Simulation summary

We ran r2SCAN+rVV10 shifted to the HSE06 gap on CaYAuTe3 [Cmcm] and found that its refractive index at 589 nm (along a) is 3.44, its refractive index at 589 nm (along b) is 3.76 and its refractive index at 589 nm (along c) is 3.72.
We ran r2SCAN+rVV10 shifted to the HSE06 gap on Tl3GdI6 [#5] and found that its refractive index at long wavelengths is 2.09, its electronic permittivity is 4.35, its refractive index at 589 nm is 2.17, its birefringence at long wavelengths is 0.079, its birefringence at 589 nm is 0.094 and its Abbe number is 19.
We ran r2SCAN+rVV10 on Cu2FeGeTe4 [I-42m] and found that its energy of formation is -0.08 eV per atom.
We ran r2SCAN on HfCoRu2C [#123] and found that its resistivity times mean free path along worst axis is 30.7 ×10⁻¹⁶ Ω m² and its spin polarisation of current is -53 %.
When GaCrF4 [#15] is calculated with r2SCAN+U shifted to the HSE06 gap, the refractive index at 589 nm (at 20° from a) is 1.87, the refractive index at 589 nm (along b) is 1.89 and the refractive index at 589 nm (at 36° from c) is 1.90.
When NbNi12Sb3 [#123] is calculated with r2SCAN, the states at Fermi level with spin-orbit coupling is 0.64 per eV per atom.
When Ti5TaOs4 [P4/mmm] is calculated with r2SCAN, the states at Fermi level with spin-orbit coupling is 0.41 per eV per atom and the cohesive energy with spin-orbit coupling is 6.83 eV/atom.
We ran r2SCAN on CaNi2H6 [P6/mmm] and found that its permittivity at 633 nm (ε1) is -0.10 and its permittivity at 633 nm (ε2) is 4.6.